compound; symmetry; method; result
Ca₂PdPt₄Si₃; P-4m2; r²SCAN; formation energy per atom -0.9 eV atom⁻¹
Rb₃CeAc₂Te₆; C2/m; r²SCAN+rVV10; average electron effective mass 30.00 m_e